{"formula": "bare bixbyite Y2O3(111)", "case": "surface Y atom (bonded to 5 O, and to 2 O of the adsorbate; 1.1 Å below the adsorbate-free surface's top heavy atom) beside reacted hexafluoroacetylacetone (enol) (split into C5HF6O2 (on Y) and H (on O)), coverage 0.52 per nm²", "xc": "PBEsol ΔSCF on r2SCAN+rVV10 geometries", "remark": "its lab check passed, but had no case like this; other products may be lower; less sure for a transition metal in a compound", "XPS chemical shift of Y 3d5/2 from the substrate component [eV]": 0.29}